Within r²SCAN, a Ga atom (neighbours O at 1.87, 1.92, 1.96 and 2.01 Å; nearest metal Zn at 2.76 Å; 2.02 Å from the defect) with the most spin in its sphere at an O vacancy with one H 2.6 Å away (charge 0; as H on metal; the missing O was bonded to 1 Ga and 3 Zn; the metals nearest to the vacant site are Ga at 2.0 Å, Zn at 2.3 Å, Zn at 2.6 Å, Zn at 2.8 Å and Zn at 3.3 Å) in low-density amorphous structure of InGaZnO4 at 5.53 grams per cubic centimetre (remark: a learned potential made the glass; the structure isn't a minimum in HSE06; it may ionize in a larger cell; this form is never the stable one in HSE06) is found to have a s-orbital spin population in the atom's PAW sphere of 0.071 electrons, an α minus β p-electron population in the atom's PAW sphere of 0.056 electrons and a d component of the site-projected spin magnetisation (PAW sphere) of 0.008 electrons.